Computed values

When a neutral antimony vacancy in Au₃Sb₂ (P2₁/c) (30-atom supercell) is calculated with WC, the electronic DOS in a window of about ±0.4 eV centered on the Fermi energy is 0.386 states/eV per atom.
When a neutral tantalum-on-vanadium antisite defect (site 2 of 2) in Ta₂WV₃C₆ (C2/m) (24-atom supercell) is calculated with BLYP, the electronic DOS in a window of about ±0.4 eV centered on the Fermi energy is 0.430 states/eV per atom.
We ran TM on substitutional hafnium on the tantalum site (next to 8 W) in Ta₄W₃Ir (Pmmm) (12.5% Hf substitution) and found that its electronic DOS in a window of about ±0.4 eV centered on the Fermi energy is 0.559 states/eV per atom.
We ran HSE on Li substituting for Au (9-fold site) in BaAu3Si (I4mm) (1 in 15) and found that its electronic DOS in a window of about ±0.4 eV centered on the Fermi energy is 0.313 states/eV per atom.
We ran GGA-PBEsol on substitutional titanium on the tantalum site in TaAu₄ (I4/mmm) (1 of 5 replaced) and found that its electronic DOS in a window of about ±0.4 eV centered on the Fermi energy is 0.489 states/eV per atom.
When substitutional lead on the palladium site in C11b Ti₂Pd (1 of 9 replaced) is calculated with r²SCAN, the electronic DOS in a window of about ±0.4 eV centered on the Fermi energy is 0.758 states/eV per atom.
When substitutional tin on the silicon site in W₂Si (I4/mcm) (1 of 8 replaced) is calculated with HSE, the electronic DOS in a window of about ±0.4 eV centered on the Fermi energy is 0.448 states/eV per atom.
We ran N12 on a neutral iridium-on-scandium antisite defect in ScFeIrRh (F4̄3m) (32-atom supercell) and found that its electronic DOS in a window of about ±0.4 eV centered on the Fermi energy is 0.995 states/eV per atom, its near-E_F spin polarization is -53.31 %, its total spin magnetic moment of the cell is 33.93 μB and its largest atomic spin magnetic moment is 3.061 μB.
When substitutional zinc on the indium site in SrPtAuIn (R3m) (1 of 8 replaced) is calculated with SOGGA (remark: doubtful: the average over energy may be far from the value at the Fermi level itself, and can even change the other way), the electronic DOS in a window of about ±0.4 eV centered on the Fermi energy is 0.405 states/eV per atom.
We ran GGA-PBEsol on substitutional antimony on the aluminum site in CsCl-type RuAl (25% Sb substitution) and found that its electronic DOS in a window of about ±0.4 eV centered on the Fermi energy is 0.473 states/eV per atom.
When Mo substituting for W (12-fold site) in W (Pm-3n) (1 in 32) is calculated with GGA-PBEsol, the electronic DOS in a window of about ±0.4 eV centered on the Fermi energy is 0.448 states/eV per atom.
When a neutral Al vacancy in Y3NiCu2Al3 (P31m) (27-atom cell) is calculated with r²SCAN, the electronic DOS in a window of about ±0.4 eV centered on the Fermi energy is 0.677 states/eV per atom.
When Co₄Ni₃Ag (P4̄m2) is calculated with r²SCAN, the electronic DOS in a window of about ±0.4 eV centered on the Fermi energy is 0.933 states/eV per atom, the near-E_F spin polarization is -70.22 % and the largest atomic spin magnetic moment is 1.988 μB.
We ran r²SCAN on NpSbSe (P4/nmm) and found that its electronic DOS in a window of about ±0.4 eV centered on the Fermi energy is 0.359 states/eV per atom, its near-E_F spin polarization is 80.88 % and its largest atomic spin magnetic moment is 3.758 μB.
We ran PBEsol+SOC on CrMoPt₆ (P6̄m2) and found that its electronic DOS in a window of about ±0.4 eV centered on the Fermi energy is 1.084 states/eV per atom, its largest atomic spin magnetic moment is 2.810 μB and its maximum absolute site-resolved orbital moment m_orb is 0.134 μB.
We ran rVV10 on NbWSe₂Te₂ (Cm) and found that its electronic DOS in a window of about ±0.4 eV centered on the Fermi energy is 0.647 states/eV per atom, its G_Hill is 23.43 GPa, its E_VRH is 59.46 GPa and its Poisson's ratio (Hill) is 0.269.
We ran GGA-PBEsol on a neutral scandium vacancy in Li₂ScMnSe₄ (P2/m) (32-atom supercell) and found that its electronic DOS in a window of about ±0.4 eV centered on the Fermi energy is 0.335 states/eV per atom, its near-E_F spin polarization is 51.75 %, its total spin magnetic moment of the cell is 13.1 μB and its largest atomic spin magnetic moment is 3.268 μB.
We ran GGA-PBEsol on CaPtIn₅ (P4/mmm) and found that its electronic DOS in a window of about ±0.4 eV centered on the Fermi energy is 0.342 states/eV per atom.
We ran r2SCAN+rVV10 on substitutional cobalt on the aluminum site in B2 IrAl (Pm3̄m) (1 of 16 replaced) and found that its electronic DOS in a window of about ±0.4 eV centered on the Fermi energy is 0.195 states/eV per atom, its near-E_F spin polarization is -0.93 %, its total spin magnetic moment of the cell is 2.944 μB and its largest atomic spin magnetic moment is 2.116 μB.
We ran sX-LDA on ZrB₂ (P3̄m1) and found that its electronic DOS in a window of about ±0.4 eV centered on the Fermi energy is 0.085 states/eV per atom.
When substitutional antimony on the niobium site (site 1 of 2) in a sheet of Nb₂Se₃ (1 of 14 replaced) is calculated with r2SCAN+D3(BJ)-ATM (remark: doubtful: the average over energy may be far from the value at the Fermi level itself, and can even change the other way), the electronic DOS in a window of about ±0.4 eV centered on the Fermi energy is 0.391 states/eV per atom.
When MnPd₅Ni₆ (Pmm2) is calculated with BLYP, the electronic DOS in a window of about ±0.4 eV centered on the Fermi energy is 1.442 states/eV per atom, the near-E_F spin polarization is -44.44 % and the largest atomic spin magnetic moment is 3.215 μB.
When V2MnGeN (I4/mcm) is calculated with r²SCAN, the electronic DOS in a window of about ±0.4 eV centered on the Fermi energy is 0.561 states/eV per atom, the near-E_F spin polarization is -26.64 % and the largest atomic spin magnetic moment is 3.140 μB.
When Ni substituting for Co in CoSn2 (I4/mcm) (1 in 8) is calculated with DFT-LDA, the electronic DOS in a window of about ±0.4 eV centered on the Fermi energy is 0.559 states/eV per atom.
When Cr3Si-type Mo₃Pt is calculated with HLE17, the electronic DOS in a window of about ±0.4 eV centered on the Fermi energy is 1.067 states/eV per atom.
We ran GGA-PBEsol on Pt₈Al₂Si (P1̄) and found that its electronic DOS in a window of about ±0.4 eV centered on the Fermi energy is 0.437 states/eV per atom.
When S substituting for Br in Cs2OsCl5Br (I4mm) (1 in 4) is calculated with r2SCAN-L (remark: doubtful: the cells may differ in a second way, such as a distortion that only some of them made, so their differences needn't come from the stated change), the electronic DOS in a window of about ±0.4 eV centered on the Fermi energy is 0.337 states/eV per atom and the near-E_F spin polarization is -86.28 %.
When substitutional zinc on the iridium site in MnFeIrAl (R3m) (1 of 8 replaced) is calculated with GGA-PBEsol (remark: doubtful), the electronic DOS in a window of about ±0.4 eV centered on the Fermi energy is 0.681 states/eV per atom, the near-E_F spin polarization is -0.07 %, the total spin magnetic moment of the cell is 1.433 μB and the largest atomic spin magnetic moment is 2.793 μB.
When HfZrCoSi₂ (I4̄m2) is calculated with PBEsol+SOC, the electronic DOS in a window of about ±0.4 eV centered on the Fermi energy is 0.806 states/eV per atom, the largest atomic spin magnetic moment is 0.791 μB and the maximum absolute site-resolved orbital moment m_orb is 0.036 μB.
When IrRh₂Al₈ (P1) is calculated with DFT-LDA, the electronic DOS in a window of about ±0.4 eV centered on the Fermi energy is 0.339 states/eV per atom.
When a neutral magnesium-on-strontium antisite defect (next to 12 Ag, 3 Mg and 1 Sr) in Sr₃MgAg₈ (Cm) (36-atom supercell) is calculated with r2SCAN+D3(BJ), the electronic DOS in a window of about ±0.4 eV centered on the Fermi energy is 0.449 states/eV per atom.
We ran r²SCAN on a neutral calcium vacancy in CaCu₂P₂ (I4/mmm) (25-atom supercell) and found that its electronic DOS in a window of about ±0.4 eV centered on the Fermi energy is 0.164 states/eV per atom.